Crystal & Space group & System & Method & Remark & Defect formation energy [eV] \\
\hline
monoclinic KLiMgO2 & C2/m & neutral magnesium vacancy (VMg), 30-atom supercell, elemental reference states & SevenNet-l3i5 (machine-learned potential) & - & 6.57 \\
trigonal Na3InCl6 & P-31c & neutral sodium vacancy (VNa) (site 2 of 2), 40-atom supercell, elemental reference states & r²SCAN & - & 5.50 \\
rhombohedral Sc8Si3Te4Se & R-3m & neutral tellurium antisite on the silicon site (TeSi), 32-atom supercell, elemental reference states & r²SCAN & - & -0.91 \\
CuF3 & - & neutral copper vacancy (VCu) in a sheet, F-rich environment, 32 atoms per supercell & rMS-RPBEl & doubtful: it includes the strain energy of another functional's geometry & 2.37 \\
monoclinic CdHg6Te7 & Cm & neutral mercury vacancy (VHg) (site 6 of 6), 42-atom supercell, elemental reference states & SevenNet-l3i5 (machine-learned potential) & - & 0.79 \\
Ga2AlAsSb2 & Pm & neutral Al vacancy (next to 1 As and 3 Sb), 24-atom cell, from the pure elements & r²SCAN & doubtful & 2.58 \\
trigonal Ti3FeS6 & P-31c & neutral iron antisite on the titanium site (FeTi) (site 1 of 2), 40-atom supercell, elemental reference states & MACE-MPA-0 (machine-learned potential) & - & 2.42 \\
monoclinic In2Ga4As5Sb & C2 & neutral arsenic vacancy (VAs) (site 2 of 3), 24-atom supercell, elemental reference states & HSE06 & doubtful: it includes the strain energy of another functional's geometry & 3.03 \\
trigonal KNaTiF6 & P312 & neutral titanium self-interstitial (Ti_{i}), 27-atom supercell, elemental reference states & HSE06 & doubtful: it includes the strain energy of another functional's geometry & -1.74 \\
cubic CaRhCu4 & F-43m & neutral copper vacancy (VCu), 24-atom supercell, elemental reference states & r²SCAN & - & 0.97 \\
orthorhombic Sr2IrGe & Amm2 & neutral iridium vacancy (VIr), 32-atom supercell, elemental reference states & HSE06 & doubtful: it includes the strain energy of another functional's geometry & 0.87 \\
orthorhombic CaLa3Te4 & Cmmm & neutral calcium antisite on the lanthanum site (CaLa) (site 1 of 2), 32-atom supercell, elemental reference states & PBEsol & - & -0.08 \\
monoclinic Pb4Se3Te & C2/m & neutral selenium antisite on the lead site (SePb) (site 5 of 5), 32-atom supercell, elemental reference states & MACE-MPA-0 (machine-learned potential) & - & 1.73 \\
cubic SrPd4Ag & F-43m & neutral palladium vacancy (VPd), 24-atom supercell, elemental reference states & r²SCAN & - & 1.43 \\
orthorhombic W3MoSe6Te2 & Imm2 & neutral selenium vacancy (VSe) (next to 3 W), 24-atom supercell, elemental reference states & TM & doubtful: it includes the strain energy of another functional's geometry & 3.35 \\
Mg3CdSn2O6 & Pm & neutral Mg interstitial, 24-atom cell, from the pure elements & r2SCAN+D3(BJ) & - & -1.09 \\
trigonal InAl5As3Sb3 & P3m1 & neutral aluminum antisite on the antimony site (AlSb) (site 3 of 3), 36-atom supercell, elemental reference states & r²SCAN & - & 2.65 \\
monoclinic In4AsSb3 & Pm & neutral antimony vacancy (VSb) (site 3 of 3), 32-atom supercell, elemental reference states & PBEsol & doubtful & 1.79 \\
ZrPd14In & P4/mmm & neutral In-on-Pd antisite (site 3 of 5), 32-atom cell, from the pure elements & PET-MAD-S 1.6 (machine-learned potential) & - & -1.80 \\
orthorhombic Cu2InAlO4 & Pmma & neutral indium vacancy (VIn), 32-atom supercell, elemental reference states & r2SCAN+D3(BJ)-ATM & doubtful: it includes the strain energy of another functional's geometry & 5.93 \\
SnGeSi14 & R3m & neutral Si vacancy (site 9 of 14), 48-atom cell, from the pure elements & PET-OMat-S (machine-learned potential) & - & 3.58 \\
Hf4AlC2Se & P-6m2 & neutral Se-on-C antisite, 32-atom cell, from the pure elements & r²SCAN & - & 2.32 \\
Sr2Cu6As5 & I4/mmm & neutral Sr interstitial, 26-atom cell, from the pure elements & LDA & doubtful: it includes the strain energy of another functional's geometry & 0.76 \\
hexagonal LaH3O3 & - & neutral lanthanum vacancy (VLa), 28-atom supercell, elemental reference states & PBEsol & - & 13.84 \\
triclinic Cd6ZnSe3Te4 & P1 & neutral cadmium vacancy (VCd) (site 3 of 6), 28-atom supercell, elemental reference states & MACE-MPA-0+D3(BJ) (machine-learned potential) & - & 1.90 \\
tetragonal Nb4FeP & P4/mcc & neutral phosphorus antisite on the iron site (PFe), 24-atom supercell, elemental reference states & r²SCAN & - & -3.50 \\
hexagonal Zr4C2SbS & P-6m2 & neutral sulfur vacancy (VS), 32-atom supercell, elemental reference states & r²SCAN & - & 4.55 \\
monoclinic Au5In8Sb2 & Cm & neutral indium vacancy (VIn) (site 4 of 8), 45-atom supercell, elemental reference states & SevenNet-0 (machine-learned potential) & - & 0.28 \\
monoclinic Mg3GeSi4N8 & C2 & neutral nitrogen vacancy (VN) (site 3 of 4), 32-atom supercell, elemental reference states & mBEEF & doubtful: it includes the strain energy of another functional's geometry & 4.62 \\
hexagonal Sc2Mn3Fe & P63/mmc & neutral scandium antisite on the iron site (ScFe), 36-atom supercell, elemental reference states & r²SCAN & - & 1.55 \\
tetragonal Mg2Hf2Zr & I4/mmm & neutral zirconium vacancy (VZr), 25-atom supercell, elemental reference states & HSE06 & doubtful: it includes the strain energy of another functional's geometry & 3.30 \\
tetragonal La2SnGe2 & P4/mbm & neutral lanthanum antisite on the tin site (LaSn), 30-atom supercell, elemental reference states & PET-MAD-S 1.6 (machine-learned potential) & - & 0.11 \\